First-principles data

Si, Bi–Bi defect pair (Bi_Si–Bi_Si), q = 0 | r2SCAN meta-GGA (remark: such values missed their lab check; one k-point can split like atoms by about 0.3 eV; the frozen core may make Si's shifts 10 to 20% too large) | average change in silicon 2p binding energy from its perfect-crystal value for 3 atoms 2.9 Å from the defect center (initial-state approximation) 0.13 eV | ΔEB(Si 2p) w.r.t. perfect bulk (initial-state approx., 1 atom, 3.7 Å from defect center) 0.08 eV | average change in silicon 2p binding energy from its perfect-crystal value for 2 atoms 3.8 Å from the defect center (initial-state approximation) 0.05 eV | ΔEB(Si 2p) w.r.t. perfect bulk (initial-state approx., 1 atom, 3.9 Å from defect center) 0.09 eV | average change in silicon 2p binding energy from its perfect-crystal value for 3 atoms 4.2 Å from the defect center (initial-state approximation) 0.06 eV | average change in silicon 2p binding energy from its perfect-crystal value for 2 atoms 4.4 Å from the defect center (initial-state approximation) 0.04 eV
4H-CSi, N–O defect pair (N_C–O_C), 4H structure, net charge -1, on one carbon site having 4 silicon atoms 1.89 Å away and another having 4 between 1.88 and 1.90 Å away | r2SCAN meta-GGA (remark: such values missed their lab check; the frozen core may make Si's shifts 10 to 20% too large) | ΔEB(Si 2p) w.r.t. perfect bulk (initial-state approx., 1 atom, 1.6 Å from defect center) -0.65 eV | ΔEB(Si 2p) w.r.t. perfect bulk (initial-state approx., 1 atom, 2.2 Å from defect center) 0.07 eV | ΔEB(Si 2p) w.r.t. perfect bulk (initial-state approx., 1 atom, 2.3 Å from defect center) 0.06 eV | ΔEB(Si 2p) w.r.t. perfect bulk (initial-state approx., 1 atom, 2.5 Å from defect center) -0.84 eV | ΔEB(Si 2p) w.r.t. perfect bulk (initial-state approx., 1 atom, 2.6 Å from defect center) -0.09 eV | ΔEB(Si 2p) w.r.t. perfect bulk (initial-state approx., 1 atom, 3.1 Å from defect center) -0.32 eV